Relaxed structures from a DFT study of Ge on Al's site at the Sb core of the 30° Shockley partial in AlSb (F-43m)

They can include metastable forms and reference structures, such as a clean host or a free molecule. Learned potentials proposed many of the starting structures, and made any amorphous part.

The defect in the dipole's cell (Al287GeSb288, charge -3), relaxed in r2SCAN:
576
Lattice="23.3494 -21.4254 1.0394 22.1577 21.4254 -0.9375 0 0 17.4789" pbc="T T T"
Sb 13.609 10.213 -0.421
Al 16.147 11.107 -0.277
Al 31.302 11.156 -0.312
Sb 18.721 6.658 -0.236
Sb 26.316 6.669 -0.182
Al 21.248 7.547 -0.19
Al 28.83 7.56 -0.234
Sb 21.229 10.224 -0.195
Sb 28.799 10.229 -0.23
Al 23.755 11.118 -0.181
Sb 16.179 13.793 -0.24
Al 18.718 14.684 -0.154
Al 26.282 14.694 -0.155
Sb 23.761 13.793 -0.133
Sb 18.781 17.361 -0.056
Sb 26.312 17.365 -0.057
Al 21.318 18.272 -0.019
Al 29.272 -3.123 0.24
Al 14.124 -3.131 0.267
Sb 34.468 -3.916 0.408
Al 11.693 -6.842 0.53
Al 34.449 -6.623 0.512
Sb 11.706 -4.224 0.574
Sb 9.142 -7.621 0.673
Al 6.666 -3.131 0.826
Al 37.028 -3.071 0.909
Sb 6.653 -0.457 1.097
Al 4.217 0.468 1.117
Sb 44.845 -0.471 1.187
Al 42.364 0.443 1.243
Sb 4.598 3.131 1.339
Sb 37.197 -0.409 1.371
Al 7.19 3.963 1.419
Sb 7.242 6.656 1.499
Al 37.58 4.081 1.626
Sb 37.623 6.741 1.674
Al 9.805 7.498 1.654
Al 12.345 11.148 1.738
Sb 12.413 3.003 1.771
Sb 35.072 3.261 1.812
Sb 14.899 6.64 1.835
Al 32.59 7.623 1.812
Sb 32.575 10.278 1.845
Al 14.936 3.947 1.902
Sb 30.098 6.678 1.942
Al 17.431 7.538 1.935
Sb 17.425 10.223 1.921
Sb 20.074 3.102 2.031
Al 30.16 4.004 2.002
Sb 22.527 6.663 2.002
Al 25.046 7.552 2.002
Sb 25.016 10.224 1.999
Al 19.958 11.113 1.987
Al 27.535 11.115 1.964
Sb 19.976 13.792 2.033
Sb 27.526 13.78 2.011
Sb 32.748 -0.455 2.112
Al 12.766 0.343 2.125
Sb 27.656 3.105 2.061
Al 22.591 3.988 2.058
Al 22.504 14.689 2.061
Al 25.073 18.277 2.146
Sb 17.744 -0.468 2.175
Sb 25.31 -0.464 2.205
Al 20.236 0.43 2.178
Al 27.816 0.432 2.171
Sb 22.549 17.364 2.159
Sb 10.341 -0.739 2.306
Sb 20.388 -18.302 2.403
Al 22.911 -17.396 2.369
Sb 22.991 -14.719 2.444
Al 22.996 -6.694 2.438
Sb 15.389 -4.044 2.448
Sb 22.937 -4.021 2.359
Al 17.88 -3.133 2.368
Al 25.455 -3.135 2.365
Al 17.977 -13.806 2.511
Al 25.523 -13.829 2.454
Sb 25.55 -11.15 2.477
Sb 17.982 -11.137 2.537
Al 20.5 -10.251 2.482
Al 28.086 -10.271 2.526
Sb 20.478 -7.58 2.459
Sb 28.079 -7.591 2.489
Al 15.436 -6.709 2.528
Sb 30.569 -4.018 2.466
Al 33.094 -3.081 2.523
Al 30.612 -6.698 2.567
Al 35.059 0.72 2.618
Sb 33.171 -11.215 2.664
Al 12.955 -10.314 2.676
Sb 12.953 -7.672 2.703
Sb 35.717 -7.573 2.727
Al 10.428 -3.342 2.748
Al 7.881 -6.747 2.881
Al 38.265 -6.714 2.974
Sb 7.884 -4.096 2.969
Sb 38.323 -4.032 3.071
Al 40.886 -3.153 3.18
Al 8.103 0.375 3.248
Sb 2.987 -0.467 3.274
Al 0.523 0.453 3.321
Sb 41.14 -0.482 3.42
Al 38.648 0.393 3.517
Sb 8.492 3.04 3.603
Sb 38.798 3.095 3.76
Al 11.084 3.866 3.905
Sb 11.073 6.584 3.879
Al 36.369 7.63 3.88
Sb 13.613 10.23 3.95
Al 33.871 4.187 4.009
Sb 33.832 6.825 4.006
Al 13.604 7.526 3.995
Sb 16.263 3.091 4.128
Sb 18.727 6.666 4.135
Al 28.834 7.569 4.132
Sb 28.803 10.237 4.138
Al 16.15 11.12 4.095
Al 31.315 11.145 4.053
Sb 16.176 13.808 4.134
Sb 31.43 3.109 4.174
Al 18.783 3.987 4.198
Al 26.383 3.994 4.238
Sb 26.321 6.668 4.185
Al 21.253 7.552 4.181
Sb 21.234 10.228 4.173
Al 23.759 11.122 4.189
Sb 23.768 13.797 4.234
Al 18.717 14.69 4.223
Al 26.29 14.698 4.21
Al 16.482 0.418 4.348
Al 31.529 0.412 4.321
Sb 23.873 3.102 4.254
Sb 18.773 17.367 4.33
Sb 26.331 17.37 4.297
Sb 14.005 -0.488 4.378
Sb 21.516 -0.458 4.38
Sb 29.034 -0.464 4.395
Al 24.023 0.43 4.373
Al 21.313 18.274 4.363
Sb 24.15 -18.295 4.548
Al 21.655 -3.128 4.53
Al 19.142 -17.405 4.606
Al 26.697 -17.394 4.565
Sb 26.781 -14.715 4.641
Al 21.736 -13.83 4.639
Sb 24.268 -7.588 4.63
Al 19.207 -6.689 4.643
Sb 19.148 -4.019 4.565
Sb 26.739 -4.029 4.572
Al 14.119 -3.153 4.627
Al 29.262 -3.128 4.616
Sb 19.216 -14.726 4.678
Al 29.334 -13.851 4.712
Sb 21.757 -11.152 4.663
Sb 29.365 -11.161 4.722
Al 24.282 -10.264 4.659
Al 16.722 -10.247 4.732
Sb 16.696 -7.581 4.715
Al 26.795 -6.703 4.658
Al 31.909 -10.277 4.825
Sb 31.921 -7.575 4.773
Sb 34.484 -3.917 4.772
Sb 14.211 -11.14 4.862
Al 11.686 -6.781 4.89
Al 34.454 -6.626 4.877
Sb 11.67 -4.144 4.934
Sb 9.153 -7.624 5.037
Al 6.692 -3.133 5.189
Al 35.113 0.72 5.233
Al 37.065 -3.107 5.259
Sb 6.763 -0.456 5.404
Al 4.299 0.457 5.429
Sb 44.807 -0.468 5.609
Sb 37.419 -0.48 5.724
Al 42.315 0.44 5.664
Sb 4.619 3.126 5.695
Al 7.209 3.958 5.779
Sb 7.25 6.655 5.859
Al 37.604 4.084 5.963
Sb 37.631 6.744 6.037
Al 9.802 7.521 6.032
Sb 35.114 3.236 6.137
Al 12.346 11.156 6.11
Sb 12.43 3.038 6.153
Sb 14.91 6.66 6.208
Al 32.586 7.646 6.219
Sb 32.573 10.302 6.236
Sb 10.283 -0.625 6.284
Al 14.949 3.972 6.28
Al 30.152 4.015 6.339
Sb 30.095 6.691 6.313
Al 17.442 7.55 6.306
Sb 17.434 10.233 6.289
Al 27.543 11.128 6.334
Sb 20.081 3.107 6.404
Sb 27.651 3.109 6.428
Al 22.599 3.992 6.43
Sb 22.533 6.668 6.373
Al 25.053 7.559 6.37
Sb 25.024 10.232 6.369
Al 19.967 11.119 6.356
Sb 19.99 13.797 6.401
Sb 27.54 13.796 6.379
Al 22.52 14.695 6.429
Sb 32.961 -0.396 6.467
Al 12.677 0.37 6.527
Sb 22.58 17.37 6.523
Al 25.111 18.283 6.51
Sb 17.737 -0.455 6.571
Sb 25.29 -0.467 6.574
Al 20.239 0.435 6.553
Al 27.783 0.435 6.561
Al 22.905 -17.398 6.745
Sb 22.934 -4.024 6.726
Al 17.87 -3.126 6.742
Al 25.451 -3.136 6.735
Sb 20.378 -18.304 6.779
Sb 22.99 -14.72 6.818
Al 25.523 -13.827 6.828
Sb 25.554 -11.147 6.848
Sb 20.478 -7.581 6.827
Al 22.995 -6.695 6.807
Sb 15.373 -4.027 6.83
Sb 30.595 -3.997 6.83
Al 17.983 -13.804 6.877
Sb 17.985 -11.138 6.905
Al 20.501 -10.252 6.852
Al 28.09 -10.262 6.893
Sb 28.089 -7.58 6.857
Al 15.425 -6.692 6.904
Al 30.625 -6.682 6.931
Al 33.125 -3.047 6.88
Sb 33.17 -11.199 7.035
Al 12.939 -10.252 7.061
Sb 12.919 -7.593 7.095
Sb 35.714 -7.567 7.101
Al 10.4 -3.118 7.079
Al 7.896 -6.726 7.241
Sb 7.914 -4.075 7.329
Al 38.26 -6.708 7.355
Sb 38.305 -4.024 7.468
Al 40.866 -3.142 7.562
Sb 3.102 -0.461 7.627
Al 8.229 0.399 7.557
Al 0.616 0.448 7.677
Sb 41.041 -0.464 7.839
Al 38.542 0.471 7.972
Sb 8.497 3.069 7.974
Sb 38.782 3.146 8.142
Al 36.367 7.623 8.242
Al 11.083 3.898 8.274
Sb 11.077 6.61 8.25
Sb 13.617 10.239 8.321
Al 33.867 4.065 8.351
Sb 33.856 6.735 8.364
Al 13.61 7.538 8.37
Al 31.312 11.187 8.429
Sb 16.267 3.105 8.502
Sb 31.393 3.136 8.532
Sb 18.732 6.672 8.507
Al 28.836 7.577 8.505
Sb 21.241 10.236 8.545
Sb 28.809 10.25 8.51
Al 16.157 11.121 8.464
Sb 16.187 13.805 8.5
Al 31.608 0.472 8.609
Sb 23.884 3.108 8.626
Al 18.791 3.993 8.572
Al 26.393 4.005 8.609
Sb 26.323 6.679 8.557
Al 21.259 7.559 8.552
Al 23.767 11.13 8.559
Sb 23.781 13.806 8.606
Al 18.727 14.691 8.586
Al 26.306 14.709 8.583
Sb 13.943 -0.469 8.741
Sb 21.544 -0.46 8.734
Sb 29.102 -0.454 8.73
Al 16.44 0.433 8.738
Al 24.036 0.435 8.742
Sb 18.793 17.367 8.685
Sb 26.354 17.382 8.675
Al 21.334 18.274 8.722
Sb 24.171 -18.296 8.911
Al 26.716 -17.401 8.926
Sb 19.146 -4.022 8.93
Sb 26.748 -4.021 8.938
Al 21.655 -3.131 8.897
Al 19.143 -17.397 8.983
Sb 26.789 -14.72 9.008
Al 21.737 -13.826 9.011
Sb 21.761 -11.149 9.033
Al 24.286 -10.259 9.029
Sb 24.273 -7.583 8.999
Al 19.205 -6.692 9.009
Al 26.801 -6.697 9.026
Al 14.096 -3.127 9.012
Al 29.275 -3.123 8.978
Sb 19.216 -14.719 9.05
Al 29.337 -13.846 9.07
Sb 29.366 -11.156 9.087
Al 16.717 -10.253 9.098
Sb 16.695 -7.588 9.077
Sb 31.917 -7.568 9.144
Sb 34.467 -3.915 9.147
Sb 14.201 -11.137 9.223
Al 31.906 -10.266 9.195
Al 11.648 -6.642 9.279
Al 34.449 -6.622 9.251
Sb 11.593 -3.971 9.313
Sb 9.149 -7.582 9.415
Al 6.727 -3.139 9.559
Al 37.026 -3.071 9.65
Sb 6.92 -0.464 9.738
Al 4.422 0.446 9.803
Sb 44.868 -0.47 9.944
Al 42.381 0.443 9.992
Sb 37.188 -0.411 10.114
Sb 4.635 3.127 10.064
Al 7.205 3.996 10.14
Sb 7.25 6.684 10.224
Al 37.579 4.08 10.363
Sb 37.625 6.74 10.405
Al 9.803 7.539 10.404
Sb 12.416 3.049 10.515
Al 12.35 11.161 10.482
Sb 35.071 3.261 10.551
Sb 14.91 6.66 10.581
Al 32.593 7.642 10.552
Sb 32.576 10.302 10.586
Al 14.945 3.97 10.653
Al 30.163 4.013 10.741
Sb 22.539 6.675 10.743
Sb 30.102 6.69 10.681
Al 17.442 7.553 10.678
Al 25.057 7.567 10.742
Sb 17.434 10.236 10.662
Sb 25.031 10.241 10.74
Al 19.967 11.125 10.727
Al 27.55 11.141 10.706
Sb 20.092 3.111 10.773
Sb 27.659 3.11 10.799
Al 22.605 4 10.798
Sb 19.989 13.803 10.772
Sb 27.553 13.811 10.756
Al 22.521 14.7 10.799
Sb 17.805 -0.457 10.893
Sb 25.314 -0.46 10.937
Sb 32.742 -0.456 10.852
Al 12.664 0.386 10.919
Al 20.286 0.438 10.896
Al 27.82 0.436 10.907
Sb 22.58 17.376 10.895
Al 25.114 18.288 10.881
Sb 20.396 -18.302 11.142
Al 22.921 -17.399 11.108
Sb 22.939 -4.019 11.093
Al 17.869 -3.125 11.104
Al 25.457 -3.132 11.102
Sb 22.997 -14.721 11.185
Al 17.978 -13.805 11.249
Al 25.528 -13.831 11.195
Sb 25.554 -11.152 11.217
Al 20.502 -10.251 11.219
Sb 20.48 -7.58 11.193
Sb 28.08 -7.59 11.227
Al 22.998 -6.692 11.175
Sb 15.371 -4.033 11.192
Sb 30.569 -4.018 11.206
Sb 17.985 -11.137 11.272
Al 28.089 -10.27 11.262
Al 15.427 -6.693 11.264
Al 30.612 -6.697 11.307
Al 33.093 -3.081 11.263
Sb 33.171 -11.185 11.405
Al 12.931 -10.222 11.413
Sb 12.906 -7.553 11.445
Al 35.052 0.721 11.358
Sb 35.72 -7.563 11.468
Al 7.91 -6.7 11.629
Al 10.435 -3.08 11.608
Al 38.269 -6.708 11.714
Sb 7.938 -4.044 11.724
Sb 38.326 -4.028 11.81
Al 40.89 -3.151 11.917
Sb 3.128 -0.453 11.977
Al 0.625 0.445 12.041
Al 8.175 0.444 11.961
Sb 10.572 -0.521 12.226
Sb 41.137 -0.481 12.155
Al 38.645 0.394 12.253
Sb 8.466 3.108 12.338
Sb 38.801 3.095 12.495
Al 11.068 3.897 12.644
Sb 11.07 6.609 12.616
Al 36.367 7.635 12.6
Al 33.87 4.189 12.746
Sb 33.832 6.827 12.741
Al 13.604 7.532 12.742
Sb 13.616 10.235 12.692
Al 16.153 11.124 12.836
Al 31.322 11.168 12.798
Sb 16.285 3.102 12.865
Sb 31.429 3.11 12.912
Al 18.797 4.002 12.938
Sb 18.736 6.678 12.876
Sb 26.327 6.675 12.925
Al 21.261 7.561 12.921
Al 28.839 7.58 12.872
Sb 21.24 10.237 12.913
Sb 28.811 10.251 12.879
Al 23.765 11.13 12.928
Sb 16.179 13.812 12.873
Sb 14.182 -0.467 12.975
Sb 23.88 3.107 12.995
Al 26.389 4 12.978
Sb 23.776 13.804 12.975
Al 18.72 14.693 12.96
Al 26.299 14.707 12.954
Sb 26.342 17.38 13.049
Sb 21.536 -0.455 13.113
Sb 29.028 -0.463 13.136
Al 16.604 0.442 13.078
Al 24.038 0.433 13.109
Al 31.524 0.413 13.06
Sb 18.781 17.371 13.065
Al 21.322 18.277 13.093
Sb 24.171 -18.298 13.282
Al 19.145 -17.405 13.343
Al 26.718 -17.405 13.295
Sb 19.152 -4.019 13.291
Sb 26.739 -4.029 13.311
Al 21.659 -3.126 13.263
Sb 19.219 -14.725 13.415
Sb 26.791 -14.723 13.377
Al 21.739 -13.829 13.376
Al 29.338 -13.844 13.446
Sb 21.759 -11.152 13.401
Al 24.284 -10.262 13.397
Sb 16.699 -7.581 13.442
Sb 24.268 -7.586 13.368
Al 19.209 -6.688 13.374
Al 26.796 -6.704 13.398
Al 14.129 -3.101 13.379
Al 29.262 -3.127 13.356
Sb 29.366 -11.155 13.461
Al 16.724 -10.244 13.465
Sb 31.921 -7.569 13.517
Sb 34.484 -3.914 13.512
Sb 14.21 -11.133 13.562
Al 31.909 -10.269 13.573
Al 34.454 -6.623 13.619
Al 11.679 -6.68 13.688
Sb 9.164 -7.596 13.79
Sb 11.643 -4.021 13.775
Al 6.707 -3.128 13.934
Al 37.065 -3.106 13.998
Al 35.108 0.721 13.972
Sb 6.862 -0.453 14.127
Al 4.38 0.449 14.196
Sb 44.835 -0.464 14.306
Al 42.335 0.441 14.382
Sb 4.62 3.127 14.441
Sb 37.415 -0.478 14.461
Al 7.188 3.993 14.52
Sb 7.247 6.679 14.603
Al 37.604 4.084 14.694
Sb 12.4 2.95 14.832
Sb 37.631 6.744 14.759
Al 9.807 7.517 14.782
Sb 35.114 3.236 14.874
Sb 14.894 6.617 14.944
Al 12.346 11.155 14.853
Ge 12.379 0.162 14.975
Al 14.914 3.911 15.01
Al 17.424 7.533 15.044
Al 32.585 7.639 14.956
Sb 17.426 10.219 15.028
Sb 32.575 10.293 14.972
Sb 20.086 3.107 15.144
Al 30.151 4.012 15.078
Sb 22.534 6.668 15.112
Sb 30.094 6.686 15.05
Al 25.053 7.557 15.109
Sb 25.021 10.229 15.109
Al 19.959 11.112 15.095
Al 27.539 11.123 15.076
Sb 19.983 13.79 15.139
Sb 27.532 13.79 15.126
Sb 32.957 -0.396 15.207
Sb 27.65 3.107 15.169
Al 22.601 3.994 15.171
Al 22.512 14.691 15.167
Sb 17.794 -0.462 15.311
Sb 25.283 -0.466 15.322
Al 20.277 0.436 15.295
Al 27.777 0.433 15.304
Sb 22.566 17.367 15.262
Al 25.094 18.281 15.252
Sb 20.385 -18.303 15.514
Al 22.914 -17.4 15.478
Al 22.994 -6.694 15.545
Sb 22.933 -4.022 15.463
Al 17.887 -3.132 15.473
Al 25.45 -3.136 15.474
Sb 22.993 -14.721 15.554
Al 17.983 -13.804 15.612
Al 25.526 -13.829 15.562
Sb 17.985 -11.137 15.639
Sb 25.555 -11.149 15.586
Al 20.501 -10.25 15.588
Al 28.091 -10.266 15.636
Sb 20.477 -7.58 15.562
Sb 28.088 -7.582 15.598
Al 15.442 -6.696 15.638
Sb 15.393 -4.032 15.56
Sb 30.593 -3.996 15.571
Al 33.124 -3.047 15.62
Al 30.623 -6.682 15.675
Sb 33.172 -11.201 15.781
Al 12.953 -10.298 15.775
Sb 12.956 -7.653 15.798
Sb 35.715 -7.567 15.841
Al 7.886 -6.731 15.99
Al 10.379 -3.152 16.045
Al 38.26 -6.708 16.094
Sb 7.886 -4.079 16.097
Sb 38.306 -4.024 16.206
Al 40.866 -3.141 16.296
Sb 3.073 -0.461 16.343
Al 0.595 0.45 16.395
Al 7.971 0.387 16.44
Sb 41.047 -0.462 16.558
Al 38.546 0.475 16.702
Sb 8.433 3.052 16.71
Sb 10.362 -0.597 16.88
Sb 38.78 3.151 16.878
Al 11.063 3.789 16.976
Sb 11.068 6.533 16.981
Al 36.375 7.598 16.973
Al 33.867 4.059 17.09
Sb 33.857 6.727 17.1
Al 13.591 7.505 17.1
Sb 16.252 3.067 17.232
Sb 31.392 3.132 17.271
Al 18.77 3.977 17.304
Sb 13.942 -0.492 17.361
Al 16.433 0.386 17.444
Al 31.606 0.469 17.35
Sb 23.879 3.103 17.367
Al 26.388 3.997 17.35
Sb 21.531 -0.461 17.501
Sb 29.099 -0.455 17.473
Al 24.025 0.431 17.495
Al 21.659 -3.132 17.639
Sb 24.163 -18.296 17.653
Al 19.143 -17.396 17.718
Al 26.707 -17.397 17.668
Sb 26.786 -14.717 17.747
Al 21.736 -13.826 17.746
Sb 24.27 -7.583 17.738
Al 19.211 -6.694 17.749
Sb 19.154 -4.025 17.669
Sb 26.745 -4.022 17.678
Sb 19.214 -14.718 17.787
Al 29.336 -13.85 17.822
Sb 29.365 -11.16 17.833
Sb 21.758 -11.148 17.771
Al 16.721 -10.259 17.836
Al 24.284 -10.26 17.767
Sb 16.703 -7.593 17.817
Al 26.798 -6.699 17.766
Sb 14.214 -11.171 17.945
Al 31.907 -10.273 17.94
Sb 31.917 -7.572 17.886
